| Formula | Case | Functional | Remark | C_Q(⁷¹Ga) [MHz] |
|---|---|---|---|---|
| low-density amorphous InGaZnO4 (5.53 g/cm³) | Ga atom (bonded to 4 O at 1.83 to 1.88 Å), defect-free quenched configuration #7 | HSE06 on r2SCAN geometries | such values missed their lab check; a learned potential made the glass | 18.3 |